Computed values

Within PBEsol on r2SCAN geometries, the extrinsic stacking fault on (0001) in InAs (P63mc) (remark: not checked against measurements) is found to have a planar fault energy of -47.9 mJ/m².
Within DFT (r2SCAN), the (111) lamella of four hexagonal-stacked layers in AlAs (F-43m, no. 216) (both faces together) (remark: not checked against measurements) is found to have a planar fault energy of 56.8 mJ/m² and an unrelaxed fault energy of 58.4 mJ/m².